We ran optB88-vdW//r2SCAN+rVV10 on H2 adsorbed on a full inhibitor layer of acetic acid (bound by AcOH → C2H3O2* + H*; 3.2 per nm²) on clean C54-TiSi₂(001) (1.57 nm² cell) (remark: r2SCAN+rVV10 missed its lab check on layers' densities and losses; the slab has a lower form) and found that its molecular adsorption energy (negative if bound) is -0.13 eV.
We ran r2SCAN+rVV10 on the reaction OMe* + MoOCl4 → Cl* + MoOCl3(OMe) on OCH₃-terminated α-cristobalite SiO₂(101) (4.9 OCH₃/nm²) (1.63 nm² cell) and found that its Bader charge of the reacting Si atom at the transition state is 3.30 e, its Bader charge of the reacting O atom at the transition state is -1.16 e, its Bader charge of the reacting Mo atom at the transition state is 2.47 e and its Bader charge of the reacting Cl atom at the transition state is -0.69 e.
We ran RPBE//r2SCAN+rVV10 on the reaction RuCpEt(CO)2 → Ru(C5H5)Et(CO)* + CO* (RuCpEt(CO)2 = dicarbonyl(cyclopentadienyl)(ethyl)ruthenium) on clean TiN(100) (1.16 nm² cell) (remark: not checked against measurements) and found that its reaction energy (from the separated reactants to the adsorbed products, with the surface annealed) is 1.06 eV.
When the reaction HfCl4 → HfCl3* + Cl* at a full inhibitor layer of p-toluidine (bound by toluidine → C7H8N* + ½ H2; 1.9 per nm²) on Ru (0001), bare (1.57 nm² cell, gas at 10 Pa) is calculated with transition-state theory on r2SCAN+rVV10 (remark: not checked against measurements; an unconfirmed saddle; the inhibitors move aside, over an unknown barrier; the product can fall back, so it assumes a further step that takes 1 s; the top may be a constrained point on the way into the layer; with estimated vibrations), the log10 of the net rate per site in s⁻¹, ignoring competing reactions (150 °C) is 1.1, the log10 of the net rate per site in s⁻¹, ignoring competing reactions (250 °C) is -1.5 and the log10 of the net rate per site in s⁻¹, ignoring competing reactions (350 °C) is -3.4.
We ran transition-state theory on r2SCAN+rVV10 on the reaction HfCp(NMe2)3 → C11H22HfN3* + H* (by C-H scission; HfCp(NMe2)3 = (cyclopentadienyl)tris(dimethylamido)hafnium) at a full inhibitor layer of butyltrihydroxysilane (bound by Si(nBu)(OH)3 → SiC4H11O3* + ½ H2; 5.4 per nm²) on bare W(110) (1.48 nm² cell, gas at 10 Pa) (remark: not checked against measurements; a surface atom is drawn up, over an unknown barrier; from a constrained structure, not a true saddle; its electronic state is in doubt; with estimated vibrations) and found that its log10 of the prefactor of the reaction from the adsorbed state in s⁻¹ (250 °C) is 8.2 and its log10 of the rate constant of the reaction from the adsorbed state in s⁻¹ (250 °C) is -85.4.
When triisobutylaluminium adsorbed on a full inhibitor layer of aniline (bound by aniline → C6H6N* + ½ H2; 5.4 per nm²), less one molecule per cell, on Cu (111), bare (1.48 nm² cell, gas at 10 Pa) is calculated with transition-state theory on optB88-vdW//r2SCAN+rVV10 (remark: not checked against measurements; with estimated vibrations), the log10 of the equilibrium fractional coverage by the intact molecule, ignoring reactions (250 °C) is -7.1.
When the reaction Si(nPr)(OMe)3 → C6H15O3Si* + H* (by C-H scission; Si(nPr)(OMe)3 = trimethoxy(propyl)silane) on Co (0001), bare (1.47 nm² cell, gas at 10 Pa) is calculated with transition-state theory on optB88-vdW//r2SCAN+rVV10 (remark: r2SCAN+rVV10 missed its lab check on sticking probabilities), the Arrhenius activation energy of the reaction from the adsorbed state (250 °C) is 0.77 eV, the log10 of the rate constant of the reaction from the adsorbed state in s⁻¹ (250 °C) is 5.2, the log10 of the reverse rate constant in s⁻¹ (250 °C) is 6.3 and the log10 of the reaction probability per collision (250 °C) is -2.5.
When the reaction N-H* + HfCl4 → N-HfCl3* + HCl at a full inhibitor layer of aniline (bound by aniline + NH2* → C6H6N* + NH3; 3.8 per nm²), less one molecule per cell, on aminated monoclinic HfO2(001), with 3.8 bridging NH2 and 3.8 bridging OH per nm² (1.06 nm² cell) is calculated with HSE06-D3(BJ)//r2SCAN+rVV10 (remark: not checked against measurements; the slab has a lower form), the transition-state energy (relative to the separated reactants) is -0.83 eV, the activation barrier (from the adsorbed state) is 1.40 eV, the shift of the transition-state energy by the inhibitor (inhibited less uninhibited surface, each at its best site) is 0.35 eV, the reaction energy (from the separated reactants to the adsorbed products) is -1.30 eV and the reaction energy (from the separated reactants to the separated products) is -0.92 eV.
When the reaction N-H* + Ru(EtCp)(NC4H4) → N-Ru(EtCp)* + pyrrole (Ru(EtCp)(NC4H4) = (ethylcyclopentadienyl)(pyrrolyl)ruthenium) on a-Si₃N₄ slab terminated by NH₂ (4.3 nm⁻²) and NH (4.3 nm⁻²) (1.16 nm² cell) is calculated with ωB97M-V//r2SCAN+rVV10 (remark: not checked against measurements; its edge-sharing tetrahedra may be unusually reactive; one patch of a glass that a learned potential made; the slab has a lower form), the reaction energy (from the separated reactants to the separated products, with the surface annealed) is 0.85 eV.
When H2 adsorbed on amorphous Al₂O₃ with 7.2 OH/nm² after Ru(chd)(CO)₃ → Ru(chd)(CO)₂* + CO (1.11 nm² cell) is calculated with rev-vdW-DF2//r2SCAN+rVV10 (remark: not checked against measurements; one patch of a glass that a learned potential made; the slab has a lower form), the molecular adsorption energy (negative if bound) is -0.09 eV.
When the reaction Hf(NMe2)4 → C8H23HfN4* + H* (by C-H scission; Hf(NMe2)4 = tetrakis(dimethylamido)hafnium) on clean TiC(100) (1.21 nm² cell) is calculated with RPBE//r2SCAN+rVV10 (remark: not checked against measurements), the reaction energy (from the separated reactants to the adsorbed products) is 1.44 eV.
When the reaction Si-H* + Hf(NEtMe)4 → Si-Hf(NEtMe)3* + HNEtMe (Hf(NEtMe)4 = tetrakis(ethylmethylamido)hafnium) on Si(100)(2×1) saturated with one NH₂/H pair per dimer (all NH₂ on one side of the row) (1.18 nm² cell) is calculated with HSE06-D3(BJ)//r2SCAN+rVV10 (remark: not checked against measurements), the reaction energy (from the separated reactants to the adsorbed products) is -0.50 eV, the reaction energy (from the separated reactants to the separated products) is -0.22 eV, the reaction energy (from the separated reactants to the separated products, with the surface annealed) is -0.63 eV and the desorption energy of the gaseous product is 0.29 eV.
When the reaction Ru(EtCp)(dmpd) → RuC14H20* (in which its Ru-C bond parts; Ru(EtCp)(dmpd) = (2,4-dimethylpentadienyl)(ethylcyclopentadienyl)ruthenium) on a-MoO₃ with 4.1 OH/nm² (Mo native oxide model) (1.46 nm² cell, gas at 10 Pa) is calculated with transition-state theory on rev-vdW-DF2//r2SCAN+rVV10 (remark: this method missed its lab check on sticking probabilities; a spin crossing wasn't calculated; an approximate top, which may be no true saddle; an electron probably moves on adsorption; its electronic state is in doubt; one patch of a glass that a learned potential made; the adsorbed molecule is an ion; the path was followed in a higher electronic state; the product can fall back, so it assumes a further step that takes 1 s; with estimated vibrations), the log10 of the net rate per site in s⁻¹, ignoring competing reactions (150 °C) is 0.3, the log10 of the net rate per site in s⁻¹, ignoring competing reactions (250 °C) is -1.9, the log10 of the net rate per site in s⁻¹, ignoring competing reactions (350 °C) is -3.9 and the log10 of the net rate per site in s⁻¹, ignoring competing reactions (450 °C) is -5.3.
When the reaction MoH2(C5H5)* + H2 → MoH3(C5H5)* + H* (with that H on an atom that held the fragment) on hydroxylated monoclinic ZrO2(-111), with 4.5 bridging OH per nm², carrying the product of O-H* + MoCp2H2 → O-MoH2(C5H5)* + CpH (1.33 nm² cell, gas at 10 Pa) is calculated with transition-state theory on optB88-vdW//r2SCAN+rVV10 (remark: not checked against measurements; a higher saddle may lie on the way; an unconfirmed saddle; from a constrained structure, not a true saddle), the Arrhenius activation energy of the reaction from the adsorbed state (250 °C) is 0.71 eV, the log10 of the rate constant of the reaction from the adsorbed state in s⁻¹ (250 °C) is 4.3, the log10 of the reverse rate constant in s⁻¹ (250 °C) is 4.3 and the log10 of the forward rate per site in s⁻¹, ignoring the reverse reaction (250 °C) is -3.7.
When the reaction Ge-H* + MoO2Cl2 → Ge-(MoO2Cl2·H)* on Ge(100)-(2×1) with H-Ge-Ge-H surface dimers (one H per dimer atom) (1.28 nm² cell) is calculated with rev-vdW-DF2//r2SCAN+rVV10 (remark: not checked against measurements), the reaction energy (from the separated reactants to the adsorbed products) is -0.13 eV.
We ran optB88-vdW//r2SCAN+rVV10 on HfCl4 adsorbed on a full inhibitor layer of butanethiol (bound by BuSH → C4H9S* + ½ H2; 5.7 per nm²), less one molecule per cell, on Ir (111), bare (1.59 nm² cell) (remark: not checked against measurements) and found that its molecular adsorption energy (negative if bound) is -0.82 eV.